Computed values

Compound; Space group; Case; Theory; Remark; Result
hexagonal ZnO (zinc oxide); P63mc, No. 186; wurtzite-type, uniaxial tensile stress ∥ [2-1-10] added to a fixed isotropic tension of 2 GPa, cell otherwise relaxed, stress and strain taken from the prestressed state; r²SCAN; -; "true tensile stress (at 1% tensile strain) 1.24 GPa; true tensile stress (at 2.5% tensile strain) 3.01 GPa; true tensile stress (at 5% tensile strain) 5.97 GPa; true tensile stress (at 7.5% tensile strain) 8.70 GPa; true tensile stress (at 10% tensile strain) 11.3 GPa; true tensile stress (at 12.5% tensile strain) 13.7 GPa"
SiH3(NMe2) adsorbed on bare WC(0001), ending in W; -; associative (non-dissociative) adsorption at 1.14 nm⁻²; vdW-DF2; -; shortest bond from adsorbate Si to surface W 2.60 Å
reaction NiCp(NO)* → Ni(cyclo[CCHCHCHCH])(NO)* + H* on Ni/Si-terminated NiSi(111) precovered with 2.6 H per nm²; -; simulation cell of 1.16 nm² in the surface plane; harmonic transition-state theory on optB88-vdW//rev-vdW-DF2; "the same calculation in rev-vdW-DF2 missed its lab check on clean surfaces' barriers; the layer rearranges into a higher form than its reference, and a lower one may exist; may be too fast, as any rise to the separated fragments isn't counted"; "log10 of the forward rate constant in s⁻¹ (200 °C) -2.6; log10 of the forward rate constant in s⁻¹ (300 °C) 0.2; log10 of the forward rate constant in s⁻¹ (400 °C) 2.2; log10 of the reaction probability per collision from the gas (300 °C, if the layer doesn't block it) 0.0"
gaseous TaF4(NiPr2); -; name: (diisopropylamido)tetrafluorotantalum; binary-encounter-Bethe (BEB) theory on G0W0 levels//ωB97X-D3(BJ); not checked against measurements; "total electron-impact ionization cross section at 70 eV 26.5 Å²; total electron-impact ionization cross section at 100 eV 26.8 Å²; total electron-impact ionization cross section at 200 eV 22.5 Å²; total electron-impact ionization cross section at 500 eV 13.9 Å²; total electron-impact ionization cross section at 1000 eV 8.57 Å²"
HfZrO4 (HZO); Pc, No. 7; silver atom occupying a hafnium lattice site (AgHf), M_tot = 1 μ_B at q = -2, M_tot = 0 μ_B at q = -3; HSE06; -; "transition level above valence band (-2/-3) 2.77 eV; transition level below conduction band (-2/-3) 2.85 eV"
rearranged bare β-Si3N4(0001) after HF adsorption to a coverage of 9.3 nm⁻²; -; lateral cell area of 1.50 nm²; rev-vdW-DF2//r2SCAN+rVV10; a rebuilt layer, which a real surface needn't reach; shift of the vacuum level from the unmodified surface (against the potential deep in the slab) -0.94 eV
α-quartz GeO2; P3121; B on Ge's site, net spin 2 μB at charge +1 and 1 μB at charge 0, in a metastable form at charge +1; DD-r2SCAN; "the same atoms are lower as another defect; the carrier changes its orbital on the way; such barriers missed their lab check, and real ones can be far lower"; Marcus capture barrier (hole capture at charge 0) 0.00 eV
thermal ALD Rh on Rh(100), pulse sequence [RhCl(CO)2]2 → HCOOH; -; doses: 10 Pa for 2 s then 100 Pa for 10 s, with 5 s purges; a mean-field microkinetic model on r2SCAN+rVV10//rev-vdW-DF2 (worse than guessing on published processes); "this model missed its lab check; the model has no sink for the precursor's carbon, so any that stays limits growth"; lowest temperature of the ALD window (scanned from 50 to 400 °C) 75 °C
ruthenium; P63/mmc; Cl-O pair (Cl off-centre on a vacant Ru site and interstitial O), supercell: 96 sites, separation: 3.02 Å, shared host neighbors: none, Ru neighbors: 3 for Cl, 4 for O; r²SCAN; -; "change in the relaxation volume on pairing 0.1 Å³; largest displacement of a host atom 0.38 Å; Bader charge of Cl -0.49 e; shortest Cl-Ru distance 2.30 Å; displacement of Cl off the lattice site 0.59 Å; Bader charge of O -0.97 e"
clean m-HfO2(-111); -; Sn atom (bonded to 4 N, and to 2 O of the surface) of intact adsorbed Sn(NMe2)4, adsorbed at an areal density of 0.76/nm²; PBEsol ΔSCF on r2SCAN+rVV10 geometries; not checked against measurements; core-level Sn 3d5/2 binding-energy shift (relative to Sn bonded to 4 N in gaseous Sn(NMe2)4) -0.44 eV
sphalerite-type Al0.75Sc0.25N with Ca and Si occupying 4.17% and 4.17% of the cation sublattice, respectively; -; fully relaxed Al32Sc12Si2Ca2N48 supercell, one special quasi-random structure; r2SCAN+rVV10; not checked against measurements; energy relative to the wurtzite phase 125.1 meV per formula unit
the reaction CH3* → CH2* + H* on Al/Rh-terminated RhAl(110) precovered with 7.9 CH3 per nm²; -; 1.01 nm² cell; harmonic transition-state theory on rev-vdW-DF2; this method missed its lab check on clean surfaces' barriers; "log10 of the forward rate constant in s⁻¹ (200 °C) 5.2; log10 of the forward rate constant in s⁻¹ (300 °C) 6.6; log10 of the forward rate constant in s⁻¹ (400 °C) 7.5; log10 of the backward rate constant in s⁻¹ (300 °C, per site at unit coverages) 7.7"
gaseous Hf(OMe)4(thf); -; name: tetramethoxo(tetrahydrofuran)hafnium; ωB97X-D3(BJ); -; "shortest Hf-O distance (center to ligand) 1.937 Å; longest Hf-O distance (center to ligand) 2.370 Å; smallest O-Hf-O angle 80 degrees; largest O-Hf-O angle 178 degrees"
layered hexagonal (held flat) Al0.75Sc0.25N with O on 6.25% of the anion sites and compensating vacancies on 2.08% of the cation sites; -; clamped to the wurtzite phase's (0001) plane at -2% biaxial strain, one quasi-random Al35Sc12N45O3 cell; r2SCAN+rVV10; not checked against measurements; energy relative to the wurtzite film 427.2 meV per formula unit
gas-phase NiCl2 + (CH3)3CNH2 ⟶ Ni((CH3)3CNH)Cl + HCl; -; -; collision-limit rate theory on PW6B95-D3(BJ)//ωB97X-D3(BJ); "the same calculation in ωB97M-V missed its lab check on rates; no saddle was found, and the real rate may be far lower; the pair may be trapped as a complex"; "log10 of an upper bound on the rate constant in cm³ molecule⁻¹ s⁻¹ (100 °C, high-pressure limit) -17.7; log10 of an upper bound on the rate constant in cm³ molecule⁻¹ s⁻¹ (200 °C, high-pressure limit) -16.0; log10 of an upper bound on the rate constant in cm³ molecule⁻¹ s⁻¹ (300 °C, high-pressure limit) -14.8; log10 of an upper bound on the rate constant in cm³ molecule⁻¹ s⁻¹ (400 °C, high-pressure limit) -14.0"
Mo-O bond breaking by HBr(aq) in MoO3 modeled as a MoO2(OH)-OMoO2OH cluster; -; 3 additional explicit water molecules, 1 M preassociated etchant, incoming ligand binds to the metal first; ωB97M-V/C-PCM//B3LYP-D4; "this method missed its lab check; the change with temperature is unreliable; the vibrations don't confirm a saddle; the metal has fewer neighbors than in many solids, so may react far more easily than its film; the metal may hold too few waters; ωB97M-V's barriers on metals are below measured ones; forms with a further bridge, which can be much lower, were left out"; log10 of the Eyring rate per bond in s⁻¹ (80 °C, 1 mol/L of preassociated etchant) 5.5
one F atom on free-standing graphene with a six-atom hole (one ring) whose 6 rim atoms each carry one F; -; in its as-landed position; r2SCAN+rVV10; -; "harmonic wavenumber of the guest with the sheet held still (highest mode) 634 cm-1; harmonic wavenumber of the guest with the sheet held still (2nd highest mode) 316 cm-1; harmonic wavenumber of the guest with the sheet held still (3rd highest mode) 309 cm-1"
monoclinic ZrO2; P21/c; Mg on Zr's site next to Ta on Zr's site, charge 0, spin 1/2, about C1 symmetry, nucleus: Mg with 6 O at 2.08 to 2.24 Å, part of the defect, 2.18 Å from the atom with the most spin; DD-PBE0 on HSE06 geometries; this charge is never the stable one; net spin on the atom (in its Voronoi cell) -0.003 electrons
CH3CH* + O* → CH3C* + OH* step on the (100) surface of Ir; -; -; harmonic transition-state theory on RPBE//rev-vdW-DF2; a lower minimum lies just before the saddle; "log10 of the forward rate constant in s⁻¹ (200 °C, per site at unit coverages) 9.5; log10 of the forward rate constant in s⁻¹ (300 °C, per site at unit coverages) 10.0; log10 of the forward rate constant in s⁻¹ (400 °C, per site at unit coverages) 10.5"
SiH2-Si + NH2O⁻ reaction in water (Si–Si cleavage, (100)-like edge of the H-capped Si10 cage); -; 3 additional explicit H₂O, etchant at 1 mol L⁻¹, associative reaction path; ωB97M-V/C-PCM//B3LYP-D4; this method missed its lab check; "Gibbs energy barrier at 25 °C (largest rise from the reactants or any minimum reached first) 48.1 kJ/mol; log10 of the Eyring rate per bond in s⁻¹ (25 °C, 1 mol/L of etchant) 4.4"
wurtzite aluminum nitride; P63mc, No. 186; chromium atom occupying an aluminum lattice site (CrAl), charge state 0, 3 unpaired spins; HSE06 (partly with r2SCAN force constants) + T-matrix; "not checked against measurements; leaves out scattering by the defect's spin or reorientation; from a small supercell, whose images affect the defect strongly; the force constants are rough"; lowest resonant phonon-scattering frequency (sharp or broad, from the scattering phase shifts) 4.5 THz
amorphous In-Ga-Zn oxide (In:Ga:Zn = 1:1:2); -; "O atom (bonded to 3 In and 1 Zn; 3.10 Å from the defect) at an O vacancy (charge 0; the missing O was bonded to 2 In, 1 Ga and 1 Zn; nearest metals Ga at 1.6 Å, In at 1.9 Å, Zn at 2.3 Å, In at 2.7 Å and Ga at 3.0 Å)"; HSE06 on r2SCAN geometries; "such values missed their lab check; a learned potential made the glass; includes a lasting rearrangement of the glass"; quadrupole coupling C_Q of ¹⁷O -3.08 MHz
monoclinic HfO2(001) on amorphous SiO2; -; "O vacancy (charge -2; 5.9 Å into the monoclinic HfO2 from the interface; nearest its centre are Hf at 1.8 Å, Hf at 1.9 Å and Hf at 2.0 Å) in a stack"; PBEsol on HSE06 geometries; "atoms' shifts narrowly missed their lab check; one small model of the interface"; "initial-state O 1s binding-energy shift caused by the defect (mean over 2 atoms 2.9 Å from the defect's centre, the lower in value of 2 sorts there) -0.34 eV; initial-state O 1s binding-energy shift caused by the defect (one atom 2.9 Å from the defect's centre, the higher in value of 2 sorts there) -0.29 eV; initial-state O 1s binding-energy shift caused by the defect (mean over 2 atoms 3.0 Å from the defect's centre) -0.36 eV; initial-state O 1s binding-energy shift caused by the defect (one atom 3.1 Å from the defect's centre) -0.36 eV; initial-state O 1s binding-energy shift caused by the defect (one atom 3.4 Å from the defect's centre) -0.39 eV; initial-state Hf 4f binding-energy shift caused by the defect (one atom 3.4 Å from the defect's centre) -0.40 eV"
Ge-substituted perovskite BaZrO3 (1 Ge on Zr sites per 8 formula units); -; fully relaxed, space group C2/m, pseudocubic a ≤ b ≤ c, single-domain response at constant strain, 0 K; LDA; "the same calculation in r2SCAN+rVV10 missed its lab check; its symmetry isn't settled"; "lowest principal static permittivity 43.0; middle principal static permittivity 46.9; highest principal static permittivity 47.6"